DFT results

## Ga₄Zn₂Y₃ in #12
r²SCAN results
g(E_F): 0.46 per eV per atom

## La2IrPtZn4 in Amm2
r²SCAN results
g(E_F): 0.45 per eV per atom

## GaFeSc₄ in #2
r²SCAN results
g(E_F): 0.55 per eV per atom

## BeHf in #63
r²SCAN results
g(E_F): 0.84 per eV per atom